Calculations on cleavage through a sheet of Pt on Cu sites in the (111) plane of Cu [Fm-3m] (4.52 Pt per nm² or 1 per 4 primitive cells of the plane, neutral cell, cut between atomic planes 2.06 Å apart) with PBEsol on rescaled r²SCAN geometries (remark: not checked against measurements) yield a relaxed cleavage energy (sum over both faces) of 3.24 J/m2.
Calculations on cleavage on the (111) plane of Co [Fm-3m] (cut between atomic planes 2.00 Å apart) with RPBE on rescaled PBEsol geometries (remark: not checked against measurements) yield a relaxed work of separation W_sep in the 1×1 surface cell (both surfaces combined) of 3.70 J/m2, a rigid decohesion energy (sum over both surfaces, no relaxation) of 3.80 J/m2 and a maximum traction under rigid separation (estimated at the PBEsol peak-traction opening) of 28.6 GPa.
Calculations on cleavage along a (111) plane doped with Mn at Al sites in Al (aluminum) [No. 225] (3.63 Mn atoms/nm² (1 per 4 primitive surface cells), charge-neutral supercell, cleaved between atomic layers 2.30 Å apart) with r2SCAN (remark: not checked against measurements) yield a relaxed cleavage energy (sum over both faces) of 1.971 J/m2.